DFT results

Formula; Symmetry; System; Theory; Remark; Calculated band gap [eV]
SrCuNiP2; I-4m2; (100) surface, 6.0 Å film; DFT-LDA; -; 0.00
Y2Pd2Ga; P4/mbm; -; HISS; -; 0.00
MgHg2ZnS4 (11-20); No. 160; 6.0-Å-thick slab; DFT (PBEsol); -; 1.68
TiNiSb; F-43m; (110) surface, 10.4 Å film; HSE06 hybrid DFT; -; 0.00
Na4Cd4As3P; No. 215; -; HSE06 hybrid DFT; -; 0.36
HfZrIr4; F-43m; -; r2SCAN meta-GGA; -; 0.00
Ge2C (110); No. 141; 3.7-Å-thick slab; HISS; -; 0.00
Ir3Pt; R-3m; (11-20) surface, 8.2 Å film; TM; -; 0.00
Ti3Ru4Al (100); No. 139; 8.6-Å-thick slab; HSE06 hybrid DFT; -; 0.00
Rb2OsCl4Br2 (100); No. 139; 10.7-Å-thick slab; HSE06 hybrid DFT; -; 1.29
K2S3; No. 36; -; HSE06 hybrid DFT; -; 2.49
WCoGe (10-10); No. 189; 10.4-Å-thick slab; r²SCAN+rVV10; doubtful; 0.00
CdZn2SeTe2 (100); No. 119; 4.3-Å-thick slab; r2SCAN meta-GGA; -; 2.18
HfMoN2; No. 62; -; vdW-DF2; -; 0.00
Rb2TeCl2Br4; No. 87; -; HSEsol+SOC; -; 2.54
Ti5Ni7 (10-10); No. 164; 4.1-Å-thick slab; r2SCAN meta-GGA; -; 0.00